First-principles data

Within ωB97M-V//ωB97X-D3(BJ), the gas-phase dissociation GaHBr2⁺ → GaBr2⁺ + H (remark: not checked against measurements) is found to have an energy change on dissociation at 0 K of 0.86 eV. Within ωB97M-V//ωB97X-D3(BJ), the gas-phase dissociation CF3CH=CHF⁻ → CF3CHCF + H⁻ (parent molecule: (E)-1,3,3,3-tetrafluoropropene) (remark: not checked against measurements; the ion is at best metastable) is found to have an energy change on dissociation at 0 K of 3.75 eV. the gas-phase dissociation SiCpMe⁺ → SiMe + Cp⁺ was studied in ωB97M-V//ωB97X-D3(BJ) (remark: not checked against measurements), where its energy change on dissociation at 0 K equals 4.26 eV. the gas-phase dissociation WO2(OEt)2⁺ → WO2(OEt)⁺ + OEt was studied in ωB97M-V//ωB97X-D3(BJ) (remark: not checked against measurements; a structure keeps a stray imaginary mode), where its energy change on dissociation at 0 K equals 3.42 eV. SnH(NH2)⁺ formation via neutral loss of NH2 from SnH(NH2)2⁺ in the gas phase was studied in ωB97M-V//ωB97X-D3(BJ) (remark: not checked against measurements), where its energy change on dissociation at 0 K equals 3.45 eV. Within ωB97M-V//ωB97X-D3(BJ), MoOFCl⁻(g) → MoOF(g) + Cl⁻(g) (remark: not checked against measurements) is found to have an energy change on dissociation at 0 K of 2.75 eV. PHF2⁻(g) → PHF(g) + F⁻(g) was studied in ωB97M-V//ωB97X-D3(BJ) (remark: not checked against measurements; the ion is at best metastable), where its energy change on dissociation at 0 K equals 1.90 eV. Within ωB97M-V//ωB97X-D3(BJ), the dissociation of FeH2(CO)2⁻ into FeH(CO)2⁻ and H in the gas phase (remark: not checked against measurements; unsure, as CCSD(T) disagrees; spin-contaminated) is found to have an energy change on dissociation at 0 K of 2.44 eV. Within ωB97M-V//ωB97X-D3(BJ), the gas-phase dissociation SiF2(NEtMe)⁻ → SiF2⁻ + NEtMe (remark: not checked against measurements) is found to have an energy change on dissociation at 0 K of 3.52 eV. Within ωB97M-V//ωB97X-D3(BJ), the gas-phase dissociation GaMeF2⁺ → GaF2⁺ + CH3 (remark: not checked against measurements) is found to have an energy change on dissociation at 0 K of 1.48 eV. the gas-phase dissociation InH2Me⁻ → InHMe⁻ + H was studied in ωB97M-V//ωB97X-D3(BJ) (remark: not checked against measurements), where its energy change on dissociation at 0 K equals 2.17 eV. the gas-phase dissociation Rh(C5Me5)(cod)⁺ → Rh(cod)⁺ + C5Me5 (cod: 1,5-cyclooctadiene) was studied in ωB97M-V//ωB97X-D3(BJ) (remark: not checked against measurements), where its energy change on dissociation at 0 K equals 3.91 eV. Ir(OH)2⁺ formation via neutral loss of OH from Ir(OH)3⁺ in the gas phase was studied in ωB97M-V//ωB97X-D3(BJ) (remark: not checked against measurements; includes a large, rough spin-orbit shift), where its energy change on dissociation at 0 K equals 3.08 eV. Within ωB97M-V//ωB97X-D3(BJ), the gas-phase reaction C2H5I⁻ (weakly bound complex) → CH3CHI + H⁻ (parent molecule: iodoethane) (remark: not checked against measurements) is found to have an energy change on dissociation at 0 K of 4.21 eV. Within ωB97M-V//ωB97X-D3(BJ), the gas-phase dissociation HfCl3(NMe2)⁻ → HfCl3⁻ + NMe2 (remark: not checked against measurements) is found to have an energy change on dissociation at 0 K of 3.47 eV. the gas-phase dissociation Zn(nPr)⁺ → Zn + nPr⁺ (rearranged) was studied in ωB97M-V//ωB97X-D3(BJ) (remark: not checked against measurements), where its energy change on dissociation at 0 K equals 0.69 eV. Within ωB97M-V//ωB97X-D3(BJ), the gas-phase dissociation SiF3(OMe)⁺ → SiF3 + OCH3⁺ (rearranged) (remark: not checked against measurements) is found to have an energy change on dissociation at 0 K of 1.42 eV. MgBr(NH2)⁺ → NH2⁺ + MgBr (gas phase) was studied in ωB97M-V//ωB97X-D3(BJ) (remark: not checked against measurements), where its energy change on dissociation at 0 K equals 5.78 eV. the gas-phase dissociation PPhCl2⁻ → PCl2⁻ + Ph was studied in ωB97M-V//ωB97X-D3(BJ) (remark: not checked against measurements), where its energy change on dissociation at 0 K equals 2.86 eV. Within ωB97M-V//ωB97X-D3(BJ), the gas-phase dissociation nOctSH⁺ → CH3CH2CH2CH2CH2CH2CH2 + CH2SH⁺ (parent molecule: 1-octanethiol) (remark: not checked against measurements) is found to have an energy change on dissociation at 0 K of 2.36 eV. the gas-phase dissociation Y(EtCp)3⁺ → Y(EtCp)2 + EtCp⁺ was studied in ωB97M-V//ωB97X-D3(BJ) (remark: not checked against measurements; a ground state's spin is unsure), where its energy change on dissociation at 0 K equals 5.24 eV. Within ωB97M-V//ωB97X-D3(BJ), the gas-phase dissociation GaMe2(OCH2CF3)⁻ → GaMe2⁻ + OCH2CF3 (remark: not checked against measurements) is found to have an energy change on dissociation at 0 K of 3.61 eV. Within ωB97M-V//ωB97X-D3(BJ), TaHCl2⁺ formation from gaseous TaHCl3⁺ by neutral loss of Cl (remark: not checked against measurements) is found to have an energy change on dissociation at 0 K of 4.99 eV. the gas-phase dissociation SnMe3(NEt2)⁺ → SnMe2(NEt2)⁺ + CH3 was studied in ωB97M-V//ωB97X-D3(BJ) (remark: not checked against measurements), where its energy change on dissociation at 0 K equals 1.88 eV. the gas-phase dissociation SnEt2⁺ → SnEt + C2H5⁺ was studied in ωB97M-V//ωB97X-D3(BJ) (remark: not checked against measurements), where its energy change on dissociation at 0 K equals 2.77 eV. the gas-phase dissociation Nb(OEt)5⁺ → Nb(OEt)4 + OEt⁺ (rearranged) was studied in ωB97M-V//ωB97X-D3(BJ) (remark: not checked against measurements), where its energy change on dissociation at 0 K equals 2.08 eV. Within ωB97M-V//ωB97X-D3(BJ), the gas-phase unimolecular decomposition of the WCl4(NH2) cation to WCl3(NH2) + Cl⁺ (remark: not checked against measurements) is found to have an energy change on dissociation at 0 K of 7.70 eV. the gas-phase dissociation Zr(NH2)2(NMe2)2⁻ → Zr(NH2)2(NMe2) + NMe2⁻ was studied in ωB97M-V//ωB97X-D3(BJ) (remark: not checked against measurements; more diffuse functions might bind the anion more; the ion is at best metastable), where its energy change on dissociation at 0 K equals 2.75 eV. NbO2⁺ formation from gaseous NbO2Br⁺ by neutral loss of Br was studied in ωB97M-V//ωB97X-D3(BJ) (remark: not checked against measurements), where its energy change on dissociation at 0 K equals 1.15 eV. Within ωB97M-V//ωB97X-D3(BJ), SiCl2⁺ formation via neutral loss of SiCl3 from Si(SiCl3)Cl2⁺ in the gas phase (remark: not checked against measurements) is found to have an energy change on dissociation at 0 K of 3.59 eV. Within ωB97M-V//ωB97X-D3(BJ), the gas-phase dissociation SiMe3Br⁺ → SiMe3⁺ + Br (remark: not checked against measurements) is found to have an energy change on dissociation at 0 K of 0.68 eV. Within ωB97M-V//ωB97X-D3(BJ), the gas-phase dissociation InMe2(AsH3)⁻ → InMe(AsH3) + CH3⁻ (remark: not checked against measurements) is found to have an energy change on dissociation at 0 K of 2.33 eV.